| Formula | Space group | Case | Functional | Remark | Result | experimental value |
|---|---|---|---|---|---|---|
| Ti₄Al | No. 15 | Sn on the Al site (SnAl), 1-in-6 replacement | r²SCAN+SOC | doubtful: it includes the strain energy of another functional's geometry | substitution energy -0.2 eV | - |
| Rb2NaNbOF5 | I4mm | neutral Rb vacancy, 30-atom cell | r²SCAN | - | mean outward shift of the defect site's first shell of neighbours 0.070 Å; largest shift of a host atom 0.119 Å | - |
| ordered Mg₀.₅Zn₀.₅La | No. 225 | neutral Zn on the Mg site (ZnMg), simulation box of 32 atoms | r²SCAN | - | density of states within about 0.4 eV of the Fermi level 0.934 states/eV per atom | - |
| AgCu9 | Pmmm | (110) surface, 4.2 Å film | r²SCAN | - | surface energy 1.4 J/m2 | - |
| wurtzite InN | P63mc | Fe substituting for In, 1 in 18 | HSE | - | calculated widest gap near the Fermi level 0.722 eV; calculated gap between filled and empty levels 0.722 eV; net spin moment of the cell 5 μB; largest spin moment on one atom 4.031 μB | undoped InN (wurtzite, P63mc): band gap 0.7 eV (298 K, approximate) |
| ordered In₀.₆₂₅Ga₀.₃₇₅Se | No. 6 | S on the Se site (SSe) (site 8 of 8), 1-in-16 replacement | PET-OMAD-S+D3(BJ) (machine-learned potential) | - | substitution energy -0.4 eV | - |
| Ti₆CO₂ | No. 58 | - | GGA-PBEsol | - | elastic Debye temperature 636.9 K | - |
| LaZnSi | No. 194 | neutral C interstitial (Cᵢ), simulation box of 36 atoms | MS1 | - | density of states within about 0.4 eV of the Fermi level 0.477 states/eV per atom | - |
| PdNiIn2Bi | P3m1 | - | r²SCAN | - | density of states within about 0.4 eV of the Fermi level 0.476 states/eV per atom | - |
| Co₂NiAl₃ | No. 156 | neutral Ni vacancy defect (VNi), simulation box of 54 atoms | r²SCAN | doubtful: the cells may differ in a second way, such as a distortion that only some of them made, so their differences needn't come from the stated change | largest shift of a host atom 0.155 Å | - |
| InSbSe₃ | - | 2D form | HISS | - | calculated widest gap near the Fermi level 1.060 eV; calculated gap between filled and empty levels 1.060 eV | - |
| Cs₂Al₂As₂O₉ | No. 2 | Sn on the As site (SnAs), 1-in-8 replacement | MGGAC | - | net spin moment of the cell 1.006 μB; largest spin moment on one atom 0.758 μB | - |
| DyNi4Cd | F-43m | Y substituting for Dy, 1 in 4 | HSE12s | not the ground state | density of states within about 0.4 eV of the Fermi level 0.380 states/eV per atom; spin polarisation near the Fermi level -17.98 %; net spin moment of the cell 28.75 μB; largest spin moment on one atom 4.944 μB | - |
| Y₂PtZn₃ | No. 25 | Cd on the Zn site (CdZn) (next to 2 Pt and 1 Zn), 1-in-24 replacement | GGA-PBEsol | - | density of states within about 0.4 eV of the Fermi level 0.635 states/eV per atom | - |
| ordered AlP₀.₈Sb₀.₂ | No. 82 | - | DD-r²SCANH | - | calculated widest gap near the Fermi level 2.332 eV; calculated gap between filled and empty levels 2.332 eV | - |
| CaAuInGa | No. 12 | (1 0 0) surface plane, 10.4 Å slab | HSE | - | work function 3.2 eV | - |
| Mg₄Ge₂SnSiN₈ | No. 5 | - | MACE-MPA-0 (machine-learned potential) | - | bulk modulus 138 GPa | - |
| SrMgAu5 | I-4m2 | (100) surface, 10.7 Å film | rev-vdW-DF2 | - | work function 4.7 eV | - |
| Ti₂Pt₂Se₃STe₄ | No. 1 | - | rev-vdW-DF2 | doubtful: it relaxed to a cell whose proportions differ from the given one's by over 8% | formation energy -0.7 eV/atom | - |
| Ta₄NiP | No. 124 | - | r²SCAN+rVV10 | - | density of states within about 0.4 eV of the Fermi level 0.665 states/eV per atom | - |
| Sc4IrCu2Zn | R-3m | - | MACE-MPA-0 (machine-learned potential) | - | formation energy -0.5 eV/atom | - |
| Ca₃LaGe₂ | No. 26 | (1 1 0) surface plane, 8.5 Å slab | PET-MAD-S 1.6 (machine-learned potential) | - | surface energy 1.0 J/m2 | - |
| Ag5Al | Cmmm | (010) surface, 18.1 Å film | SOGGA | - | surface energy 1.2 J/m2 | - |
| In₃SnBi | No. 12 | - | GGA-PBEsol | - | shortest distance between two atoms 3.173 Å | - |